Computed values

Q: What does B3LYP-D4/C-PCM give for Si-N bond breaking by H2O (H2SO4-assisted, aqueous, Si3N4 cluster model Si(NHSiH3)2F-NHSiH3) (3 further explicit waters, etchant at 1 mol/L, its parts already together, associative path) (remark: this method missed its lab check; another of the molecules may react from a side branch more easily; ωB97M-V's Si-N barriers are far below those from measured etch rates)?
A: The Gibbs energy rise at 25 °C (between the two points that set ωB97M-V's barrier) is 25.4 kJ/mol.

Task: estimate the B3LYP-D4/C-PCM result for the B-O bond-breaking step in the acid hydrolysis of borosilicate glass by aqueous H3O⁺ (cluster model B(OH)2-OSi(OH)3) (6 further explicit waters, etchant at 1 mol/L, associative path) (remark: this method missed its lab check; probably too high, as the hydronium must stay beside the bond).
Answer: Gibbs energy rise at 25 °C (between the two points that set ωB97M-V's barrier) 45.1 kJ/mol

Q: What does B3LYP-D4/C-PCM give for the reaction in which H2O2 oxidizes the Si-Si bond of the silicon model cluster SiF3-SiH2SiH3 in water (3 further explicit waters, etchant at 1 mol/L, multistep oxidation) (remark: this method missed its lab check)?
A: The Gibbs energy rise at 25 °C (between the two points that set ωB97M-V's barrier) is 43.2 kJ/mol.

Task: estimate the B3LYP-D4/C-PCM result for the aqueous oxidation of the Si-Si bond of SiH3-SiH3 (a cluster model of silicon) by H2O2 with HCl (3 further explicit waters, etchant at 1 mol/L, its parts already together, multistep oxidation) (remark: this method missed its lab check; the vibrations don't confirm a saddle).
Answer: Gibbs energy rise at 25 °C (between the two points that set ωB97M-V's barrier) 138.2 kJ/mol

Q: What does B3LYP-D4/C-PCM give for the H2PO4⁻-induced splitting of the Si–N bond of the water-solvated silicon nitride cluster Si(OH)2F-NHSiH3 (3 further explicit waters, etchant at 1 mol/L, associative path) (remark: this method missed its lab check; ωB97M-V's Si-N barriers are far below those from measured etch rates)?
A: The Gibbs energy rise at 25 °C (between the two points that set ωB97M-V's barrier) is 34.1 kJ/mol.

Task: estimate the B3LYP-D4/C-PCM result for the aqueous cleavage of the Si-O bond of Si(OH)3-OGe(OH)3 (a cluster model of SiGe's oxide) by HF with H3PO4 (3 further explicit waters, etchant at 1 mol/L, its parts already together, associative path) (remark: this method missed its lab check).
Answer: Gibbs energy rise at 25 °C (between the two points that set ωB97M-V's barrier) 39.8 kJ/mol

Task: estimate the B3LYP-D4/C-PCM result for neutral Si–Ge bond hydrolysis in SiH2(GeH3)–GeH3 (SiGe cluster model) in water (4 further explicit waters, in pure water, direct path with no adduct) (remark: this method missed its lab check; ωB97M-V's barriers for Ge and SiGe are far above those from measured etch rates).
Answer: Gibbs energy rise at 25 °C (between the two points that set ωB97M-V's barrier) 132.1 kJ/mol

Task: estimate the B3LYP-D4/C-PCM result for the B-O hydrolysis step in the dissolution of borosilicate glass by liquid water (cluster model B(OH)2-OSi(OH)3) (6 further explicit waters, in pure water, associative path) (remark: this method missed its lab check).
Answer: Gibbs energy rise at 25 °C (between the two points that set ωB97M-V's barrier) 25.9 kJ/mol

Q: What does B3LYP-D4/C-PCM give for the Zn-O bond-breaking reaction between H2SO4 and Zn(OH)(H2O)2-OZn(OH)(H2O)2 in water (model cluster for oxides of In, Ga, Zn or Sn, including IGZO and ITO) (3 further explicit waters, etchant at 1 mol/L, its parts already together, a path on which the metal first binds the new group) (remark: this method missed its lab check; the metal has fewer neighbors than in many solids, so may react far more easily than its film; the metal may hold too few waters; ωB97M-V's barriers on metals are below measured ones; forms with a further bridge, which can be much lower, were left out)?
A: The Gibbs energy rise at 25 °C (between the two points that set ωB97M-V's barrier) is 33.1 kJ/mol.

Q: What does B3LYP-D4/C-PCM give for InF2(H2O)–NHIn(OH)2(H2O) + H3O⁺(aq) (In–N acid hydrolysis, InN cluster model) (3 further explicit waters, etchant at 1 mol/L, hydrolysis) (remark: this method missed its lab check; the metal has fewer neighbors than in many solids, so may react far more easily than its film; the metal may hold too few waters; ωB97M-V's barriers on metals are below measured ones; forms with a further bridge, which can be much lower, were left out)?
A: The Gibbs energy rise at 25 °C (between the two points that set ωB97M-V's barrier) is 84.5 kJ/mol.

Q: What does B3LYP-D4/C-PCM give for the aqueous Si(OH)3-OSi(OH)3 + HF reaction (Si–O cleavage, SiO2 cluster model) (1 further explicit water, etchant at 1 mol/L, associative path) (remark: this method missed its lab check)?
A: The Gibbs energy rise at 25 °C (between the two points that set ωB97M-V's barrier) is 75.3 kJ/mol.

Task: estimate the B3LYP-D4/C-PCM result for the aqueous Al(OH)2(H2O)-PH2 + H3PO4 reaction (Al–P cleavage, AlP cluster model) (3 further explicit waters, etchant at 1 mol/L, a path on which the metal first binds the new group) (remark: this method missed its lab check; the metal has fewer neighbors than in many solids, so may react far more easily than its film; the metal may hold too few waters; ωB97M-V's barriers on metals are below measured ones).
Answer: Gibbs energy rise at 25 °C (between the two points that set ωB97M-V's barrier) 33.9 kJ/mol

Q: What does B3LYP-D4/C-PCM give for the aqueous cleavage of the Hf-N bond of Hf(NH2)3-NHHf(NH2)3 (a cluster model of a nitrogen-rich nitride of Hf) by H3PO4 (3 further explicit waters, etchant at 1 mol/L, a path on which the metal first binds the new group) (remark: this method missed its lab check; the metal has fewer neighbors than in many solids, so may react far more easily than its film; the metal may hold too few waters; ωB97M-V's barriers on metals are below measured ones; forms with a further bridge, which can be much lower, were left out)?
A: The Gibbs energy rise at 25 °C (between the two points that set ωB97M-V's barrier) is 63.0 kJ/mol.

Q: What does B3LYP-D4/C-PCM give for aqueous H2O2 oxidation, with NH3 participating, of the Si–Ge bond in a cluster mimicking SiGe (SiH(GeH3)(OH)-GeH3) (3 further explicit waters, etchant at 1 mol/L, its parts already together, multistep oxidation) (remark: this method missed its lab check; ωB97M-V's barriers for Ge and SiGe are far above those from measured etch rates)?
A: The Gibbs energy rise at 25 °C (between the two points that set ωB97M-V's barrier) is 44.1 kJ/mol.

Q: What does B3LYP-D4/C-PCM give for wet-etch hydrolysis of the Si-O bond of Si(C6H5)(OH)2-OSiH3 by water with H3PO4 as helper (cluster stand-in for a low-k film or silane monolayer) (3 further explicit waters, etchant at 1 mol/L, associative path) (remark: this method missed its lab check)?
A: The Gibbs energy rise at 25 °C (between the two points that set ωB97M-V's barrier) is 86.8 kJ/mol.

Task: estimate the B3LYP-D4/C-PCM result for Zr–O bond cleavage in Zr(OH)3-OZr(OH)3 (a cluster model of ZrO2) by aqueous NH2OH attacking through its O atom (3 further explicit waters, etchant at 1 mol/L, a path on which the metal first binds the new group) (remark: this method missed its lab check; the metal has fewer neighbors than in many solids, so may react far more easily than its film; the metal may hold too few waters; ωB97M-V's barriers on metals are below measured ones; forms with a further bridge, which can be much lower, were left out).
Answer: Gibbs energy rise at 25 °C (between the two points that set ωB97M-V's barrier) 48.0 kJ/mol

Q: What does B3LYP-D4/C-PCM give for the aqueous cleavage of the Si-O bond of Si(OSi(OH)3)2(OH)-OSi(OH)3 (a cluster model of SiO2) by H3PO4 (3 further explicit waters, etchant at 1 mol/L, associative path) (remark: this method missed its lab check)?
A: The Gibbs energy rise at 25 °C (between the two points that set ωB97M-V's barrier) is 48.0 kJ/mol.

Q: What does B3LYP-D4/C-PCM give for HF-induced Si–O bond scission in Si(CH3)(OH)2–OSiH3 (low-k OSG cluster model) in water (6 further explicit waters, etchant at 1 mol/L, associative path) (remark: this method missed its lab check)?
A: The Gibbs energy rise at 25 °C (between the two points that set ωB97M-V's barrier) is 63.2 kJ/mol.

Task: estimate the B3LYP-D4/C-PCM result for SiH2(OH)–GeH3 + H3O⁺(aq) (Si–Ge acid hydrolysis, SiGe cluster model) (3 further explicit waters, etchant at 1 mol/L, direct path with no adduct) (remark: this method missed its lab check; probably too high, as the hydronium must stay beside the bond; ωB97M-V's barriers for Ge and SiGe are far above those from measured etch rates).
Answer: Gibbs energy rise at 25 °C (between the two points that set ωB97M-V's barrier) 137.4 kJ/mol

Task: estimate the B3LYP-D4/C-PCM result for the hydrolysis of the Si-Si bond in Si(OH)3-SiH(SiH3)2 (a cluster model of silicon) in aqueous solution (3 further explicit waters, in pure water, associative path) (remark: this method missed its lab check).
Answer: Gibbs energy rise at 25 °C (between the two points that set ωB97M-V's barrier) 97.9 kJ/mol

Task: estimate the B3LYP-D4/C-PCM result for Si-Ge bond oxidation in SiGe (modeled as a Si(OH)2F-GeH3 cluster) by peracetic acid (PAA) in aqueous solution (3 further explicit waters, etchant at 1 mol/L, multistep oxidation) (remark: this method missed its lab check; ωB97M-V's barriers for Ge and SiGe are far above those from measured etch rates).
Answer: Gibbs energy rise at 25 °C (between the two points that set ωB97M-V's barrier) 47.7 kJ/mol

Task: estimate the B3LYP-D4/C-PCM result for the aqueous cleavage of the Si-O bond of Si(OH)3-OGe(OH)3 (a cluster model of SiGe's oxide) by two HF (3 further explicit waters, etchant at 1 mol/L, its parts already together, associative path) (remark: this method missed its lab check; a lower path may exist).
Answer: Gibbs energy rise at 25 °C (between the two points that set ωB97M-V's barrier) 44.0 kJ/mol

Task: estimate the B3LYP-D4/C-PCM result for the aqueous cleavage of the Hf-O bond of Hf(OH)F2-OHf(OH)3 (a cluster model of HfO2) by OH⁻ (3 further explicit waters, etchant at 1 mol/L, hydrolysis) (remark: this method missed its lab check; the metal has fewer neighbors than in many solids, so may react far more easily than its film; the metal may hold too few waters; ωB97M-V's barriers on metals are below measured ones; forms with a further bridge, which can be much lower, were left out).
Answer: Gibbs energy rise at 25 °C (between the two points that set ωB97M-V's barrier) 56.7 kJ/mol

Task: estimate the B3LYP-D4/C-PCM result for the aqueous oxidation of the Si-H bond of SiF3-H by H2SO5 (3 further explicit waters, etchant at 1 mol/L, its parts already together, multistep oxidation) (remark: this method missed its lab check).
Answer: Gibbs energy rise at 25 °C (between the two points that set ωB97M-V's barrier) 75.6 kJ/mol